Q: What does DFT (r2SCAN) give for an H atom (of a hydroxyl; nearest O at 0.973 and 2.25 Å; its O has Zn at 1.93 Å (which has 4 O), In at 2.25 Å (5 O), In at 2.33 Å (4 O)) at interstitial H (charge -1; as a hydroxyl; nearest metals Zn at 2.4 Å, Ga at 2.6 Å, In at 2.6 Å, In at 2.9 Å and Zn at 3.2 Å) in am-InGaZnO4 (remark: such values missed their lab check, which had only other elements; a learned potential made the glass; it may ionize in a larger cell; metals trap two of the electrons, and in HSE06 such forms are almost never as stable as charge +1; includes a lasting rearrangement of the glass)?
A: The ²H quadrupolar coupling constant (C_Q) is 0.276 MHz and the quadrupolar asymmetry is 0.04.